At the rev-vdW-DF2 level, the reaction Ru(PhEt)(chd)* → Ru(cyclo[CH2CHCHCHCHCH])(PhEt)* + H* on Ru(10-15) precovered with 1.2 PhEt per nm² (1.69 nm² cell, PhEt: ethylbenzene, chd: 1,3-cyclohexadiene) (remark: this method missed its lab check on clean surfaces' barriers; an adsorbate's ring lies on the surface, and has nearly left its metal) shows an activation energy (Ea) relative to the adsorbed reactant state of 0.38 eV.

According to optB88-vdW//rev-vdW-DF2, the reaction Rh(acac)(cod)* → Rh(cyclo[CH2CH2CHCHCH2CHCHCH])(acac)* + H* on Rh(211) precovered with 11.2 B per nm² (1.78 nm² cell, acac: acetylacetonate, cod: 1,5-cyclooctadiene) (remark: the same calculation in rev-vdW-DF2 missed its lab check on clean surfaces' barriers; the surface itself rearranges; the barrier may be far too high, as the path may not begin at the reactant's lowest pose) has an activation energy (Ea) relative to the adsorbed reactant state of 1.11 eV.

According to r²SCAN+rVV10//rev-vdW-DF2, the reaction CH3* → CH2* + H* on Ir(100) (remark: the same calculation in rev-vdW-DF2 missed its lab check) has an activation energy (Ea) relative to the adsorbed reactant state of 0.12 eV.